{"compound": "(110)-oriented HfPdZn4 surface", "space_group": "P4/mmm", "system": "10.6 Å thick", "method": "r²SCAN+SOC", "work function [eV]": 4.3}
{"compound": "(001)-oriented YSc2Te4 surface", "space_group": "C2/m", "system": "19.2 Å thick", "method": "HSE03", "work function [eV]": 4.6}
{"compound": "La3Pd6Zn2Al", "system": "(10-10) thin film, around 10 Å in thickness, indices relative to the ordered structure's axes, outermost La exchanged for Y", "method": "PBEsol", "remark": "doubtful: the cells may differ in a second way, such as a distortion that only some of them made, so their differences needn't come from the stated change", "work function [eV]": 4.2}
{"compound": "InSbTe2", "system": "2D slab", "method": "r²SCAN", "work function [eV]": 4.0}
{"compound": "(11-20)-oriented SrAu2Ga2Sn surface", "space_group": "P-3m1", "system": "9.0 Å thick", "method": "v2-sregTM", "work function [eV]": 3.8}
{"compound": "(11-20)-oriented RuPtAl4 surface", "space_group": "R-3m", "system": "8.3 Å thick", "method": "BEEF-vdW", "work function [eV]": 4.7}
{"compound": "Y2RhAl4Ge2", "space_group": "I4/mmm", "system": "(101) surface, 8.1 Å film", "method": "mTASK", "work function [eV]": 3.6}
{"compound": "Ni5CuAl4", "space_group": "P4/mmm", "system": "(110) surface, 8.1 Å film", "method": "PBEsol", "work function [eV]": 4.8}
{"compound": "Mo2PtPd6", "space_group": "C2/m", "system": "(001) surface, 11.6 Å film", "method": "r²SCAN", "work function [eV]": 4.9}
{"compound": "(101)-oriented Y5Sc4Rh4 surface", "space_group": "I4/m", "system": "7.8 Å thick", "method": "PBEsol", "work function [eV]": 3.1}
{"compound": "(010)-oriented V2FePt3 surface", "space_group": "Cmmm", "system": "17.0 Å thick", "method": "r²SCAN+rVV10", "remark": "not the ground state; doubtful: the cells may be in different spin or electronic states, so their differences needn't come from the stated change", "work function [eV]": 4.8}
{"compound": "(10-10)-oriented SrLa2 surface", "space_group": "P-3m1", "system": "13.1 Å thick", "method": "PBEsol", "work function [eV]": 2.9}